DFT results

Q: What does r²SCAN+rVV10 give for the reaction Ru(EtCp)* + H2 → RuH* + EtCpH on AlN(0001), with NH2 on three in four of the top Al atoms and NH3 on the rest, carrying the product of N-H* + Ru(EtCp)(dmpd) → N-Ru(EtCp)* + Hdmpd (supercell area of 1.00 nm²) (remark: a structure isn't fully relaxed; the polar slab has an unscreened field; the precursor's own reaction is doubtful)?
A: The Ru–H bond length of the newly formed bond in the product is 1.63 Å.

Task: estimate the r²SCAN+rVV10 result for the reaction Ru(acac)(CO)2* + H2 → RuH(CO)2* + Hacac on methylated amorphous SiO2 (a model of SiOCH), with 2.8 Si-CH3 and 1.4 OH per nm², carrying the product of O-H* + Ru(acac)2(CO)2 → O-Ru(acac)(CO)2* + Hacac (supercell area of 1.45 nm²) (remark: one patch of a glass that a learned potential made; the slab may have a lower form).
Answer: Ru–H bond length of the newly formed bond in the product 1.55 Å

Task: estimate the r²SCAN+rVV10 result for the reaction Ru(CO)3(dmbd·H)* + H2 → Ru(CO)2(dmbd·H)(H2)* + CO on amorphous WO3 with 4.1 OH per nm² (a model of tungsten's native oxide), carrying the product of O-H* + Ru(dmbd)(CO)3 → O-Ru(CO)3(dmbd·H)* (supercell area of 1.46 nm²) (remark: one patch of a glass that a learned potential made).
Answer: Ru–H bond length of the newly formed bond in the product 1.82 Å

Q: What does r²SCAN+rVV10 give for the reaction Ru(C6H6)* + H2 → Ru(H2)* + C6H6 (with the co-reactant's H-H bond parted) on hydroxylated monoclinic ZrO2(-111), with 4.5 bridging OH per nm², carrying the product of Ru(C6H6)(chd) → Ru(C6H6)* + chd (1.33 nm² cell)?
A: The Ru–H bond length of the newly formed bond in the product is 1.65 Å.